First-principles data

Formula & Symmetry & System & Functional & Remark & Result \\
\hline
monoclinic Hg$_4$S$_2$SeTe & No. 8 & - & Stillinger-Weber (force field) & - & lowest optical phonon at the zone centre (negative if imaginary) 44.37 cm⁻¹ \\
Mg2Zn2S3Te & R3m & - & SevenNet-l3i5 (machine-learned potential) & without LO-TO splitting & top optical phonon 353 cm⁻¹ \\
cubic InPt$_4$Y & No. 216 & - & r²SCAN+rVV10 & - & volume 18.0 Å³ per atom \\
triclinic Ga$_2$MgSe$_3$Te & No. 1 & +1.5% uniaxial strain parallel to [010] & HSE06 & - & computed smallest direct gap 2.563 eV \\
trigonal Ag$_3$RbTe$_2$ & No. 164 & - & MACE-MPA-0 (machine-learned potential) & doubtful: it relaxed to a cell whose proportions differ from the given one's by over 8% & energy of formation -0.38 eV per atom \\
tetragonal Sr$_2$Ca$_2$SbBiO & No. 107 & +2% uniaxial strain parallel to [001] & r²SCAN+D4+SOC & - & volume 28.3 Å³ per atom \\
monoclinic Bi$_2$RbNaS$_4$ & No. 5 & - & r²SCAN & - & hole mass (harmonic mean over directions) 1.266 m_e \\
tetragonal Sc$_2$LaSi$_3$ & No. 123 & - & HSE06 & - & computed band gap 0.00 eV \\
tetragonal NiCr & No. 123 & - & r²SCAN+SOC & - & computed band gap 0.00 eV \\
MgCdO2 & R-3m & - & r²SCAN+D4 & - & computed band gap 2.10 eV \\
tetragonal Zr$_4$GeSi & No. 97 & under biaxial strain of -4.5% in the (100) plane, other dimensions fixed & HISS & without LO-TO splitting & top optical phonon 377 cm⁻¹ \\
In$_{2}$AlGaSe$_{4}$ & C2, #5 & - & GW (G0W0 from r²SCAN) & - & computed band gap 1.22 eV \\
rhombohedral NbNaSe$_3$ & No. 148 & - & GGA-PBEsol & - & energy of formation -0.78 eV per atom \\
cubic BiGaBa$_2$O$_6$ & No. 225 & - & MACE-MPA-0+D3(BJ) (machine-learned potential) & - & longitudinal speed of sound in a polycrystal 5.230 km/s; transverse speed of sound in a polycrystal 2.886 km/s; elastic Debye temperature 394.3 K \\
tetragonal Pt$_2$KP$_2$ & No. 139 & - & r²SCAN+SOC & - & volume 21.8 Å³ per atom \\
tetragonal AlSc$_7$N$_8$ & No. 139 & - & r²SCAN & - & lowest optical phonon at the zone centre (negative if imaginary) -125.3 cm⁻¹ \\
orthorhombic Ni$_2$Nb & No. 71 & under biaxial strain of +1.2% in the (001) plane & r²SCAN & - & longest distance from Ni to its first shell of neighbours 2.838 Å; strain normal to the (001) plane -0.952 % \\
orthorhombic Rb$_3$KBr$_4$F$_4$ & No. 38 & - & r²SCAN & - & density 3.668 g/cm³; mean distance to the nearest neighbour 2.527 Å; lattice constant a 5.652 Å; lattice constant b 5.652 Å; lattice constant c 19.59 Å; mean distance from Br to its nearest neighbour 2.377 Å \\
Al3NPAs & Imm2 & at 10 GPa & GGA-PBEsol & - & volume 15.6 Å³ per atom \\
hexagonal ZnBaOTe & No. 186 & - & r²SCAN & - & mean electron mass 0.21 electron masses \\
CsLiZnS2 & C2/c & - & r²SCAN & - & mean distance from Cs to its 24 nearest neighbours 3.933 Å \\
CsCl-type PdMn & - & under biaxial strain of -1.2% in the (001) plane & GGA-PBEsol & not the ground state & lowest optical phonon at the zone centre (negative if imaginary) 204.5 cm⁻¹ \\
rhombohedral Zn$_3$S$_2$Se & No. 160 & - & DD-r²SCANH & - & computed band gap 3.10 eV \\
trigonal BiCaKI$_6$ & No. 149 & under biaxial strain of +0.8% in the (0001) plane & r²SCAN & without LO-TO splitting & top optical phonon 174 cm⁻¹ \\